{"formula": "Zr2V3IrGa2", "sg": "Imm2", "xc": "DFT (r2SCAN)", "remark": "doubtful", "avg. distance from V to its 14 NNs [angstrom]": 2.940}